Task: estimate the r²SCAN+U with HSE06's shift result for amorphous Si67La23Al10 oxynitride with 29% N (remark: a learned potential made the glass).
Answer: calculated Tauc band gap 4.920 eV and RI at 633 nm 1.814

Q: What does r²SCAN with HSE06's shift give for amorphous GeS (remark: a learned potential made the glass; this method failed a lab check: Tauc gap, between like materials)?
A: The calculated Tauc band gap is 0.822 eV.

Q: What does r²SCAN with HSE06's shift give for amorphous Ge27In19Te54 (remark: a learned potential made the glass; this method failed a lab check: Tauc gap, between like materials)?
A: The calculated Tauc band gap is 0.569 eV.

Q: What does r²SCAN with HSE06's shift give for amorphous arsenic-tellurium (14 at.% As and 86 at.% Te)?
A: The calculated Tauc band gap is 0.782 eV and the RI at 1550 nm is 4.316.

Q: What does r²SCAN with HSE06's shift give for amorphous arsenic-tellurium-selenium (8 at.% As, 28 at.% Te and 64 at.% Se)?
A: The calculated Tauc band gap is 1.153 eV and the RI at 1550 nm is 3.124.

Q: What does r²SCAN with HSE06's shift give for amorphous germanium-tellurium (28 at.% Ge and 72 at.% Te) (remark: a learned potential made the glass; this method failed a lab check: Tauc gap, between like materials)?
A: The calculated Tauc band gap is 0.588 eV.

Task: estimate the r²SCAN with HSE06's shift result for amorphous germanium-tellurium-selenium (44 at.% Ge, 21 at.% Te and 35 at.% Se) (remark: a learned potential made the glass; this method failed a lab check: Tauc gap, between like materials).
Answer: calculated Tauc band gap 0.789 eV

Q: What does r²SCAN with HSE06's shift give for amorphous tin-selenium (8 at.% Sn and 92 at.% Se) (remark: a learned potential made the glass; this method failed a lab check: Tauc gap, between like materials)?
A: The calculated Tauc band gap is 1.378 eV.

Q: What does r²SCAN with HSE06's shift give for amorphous germanium-antimony-tellurium (35 at.% Ge, 6 at.% Sb and 59 at.% Te) (remark: a learned potential made the glass; this method failed a lab check: Tauc gap, between like materials)?
A: The calculated Tauc band gap is 0.350 eV.

Task: estimate the r²SCAN with HSE06's shift result for amorphous antimony-selenium-sulfur (19 at.% Sb, 47 at.% Se and 34 at.% S).
Answer: calculated Tauc band gap 1.704 eV and RI at 1550 nm 2.600

Q: What does r²SCAN with HSE06's shift give for amorphous indium-germanium-selenium (16 at.% In, 46 at.% Ge and 38 at.% Se) (remark: a learned potential made the glass; this method failed a lab check: Tauc gap, between like materials)?
A: The calculated Tauc band gap is 0.456 eV.

Task: estimate the r²SCAN with HSE06's shift result for amorphous indium-germanium-tellurium (11 at.% In, 33 at.% Ge and 56 at.% Te) (remark: a learned potential made the glass; this method failed a lab check: Tauc gap, between like materials).
Answer: calculated Tauc band gap 0.456 eV

Task: estimate the r²SCAN with HSE06's shift result for amorphous Ga13In8Se79.
Answer: calculated Tauc band gap 1.484 eV

Q: What does r²SCAN with HSE06's shift give for amorphous Sb16As14Se70?
A: The calculated Tauc band gap is 1.591 eV and the RI at 1550 nm is 2.843.

Q: What does r²SCAN with HSE06's shift give for amorphous Sb8Te82Se10?
A: The calculated Tauc band gap is 0.636 eV.

Q: What does r²SCAN with HSE06's shift give for amorphous antimony-tellurium-selenium (12 at.% Sb, 54 at.% Te and 34 at.% Se)?
A: The calculated Tauc band gap is 0.918 eV and the RI at 1550 nm is 3.811.

Task: estimate the r²SCAN with HSE06's shift result for amorphous arsenic-tellurium (38 at.% As and 62 at.% Te).
Answer: calculated Tauc band gap 0.770 eV and RI at 1550 nm 4.157

Q: What does r²SCAN with HSE06's shift give for amorphous germanium-arsenic-tellurium (30 at.% Ge, 32 at.% As and 38 at.% Te) (remark: a learned potential made the glass; this method failed a lab check: Tauc gap, between like materials)?
A: The calculated Tauc band gap is 0.481 eV.

Q: What does r²SCAN+U with HSE06's shift give for amorphous Bi₂₂.₈La₁₇.₂O₆₀ (remark: a learned potential made the glass)?
A: The calculated Tauc band gap is 3.133 eV and the RI at 633 nm is 2.228.

Q: What does r²SCAN with HSE06's shift give for amorphous indium-selenium (11 at.% In and 89 at.% Se)?
A: The calculated Tauc band gap is 1.363 eV.

Q: What does r²SCAN with HSE06's shift give for amorphous germanium-antimony-tellurium (39 at.% Ge, 22 at.% Sb and 39 at.% Te) (remark: a learned potential made the glass; this method failed a lab check: Tauc gap, between like materials)?
A: The calculated Tauc band gap is 0.385 eV.

Q: What does r²SCAN with HSE06's shift give for amorphous Sb16Te44Se40?
A: The calculated Tauc band gap is 0.873 eV and the RI at 1550 nm is 3.790.

Task: estimate the r²SCAN with HSE06's shift result for amorphous germanium-tellurium-selenium (49 at.% Ge, 28 at.% Te and 23 at.% Se) (remark: a learned potential made the glass; this method failed a lab check: Tauc gap, between like materials).
Answer: calculated Tauc band gap 0.542 eV

Q: What does r²SCAN with HSE06's shift give for amorphous arsenic-tellurium-selenium (18 at.% As, 19 at.% Te and 63 at.% Se)?
A: The calculated Tauc band gap is 1.314 eV.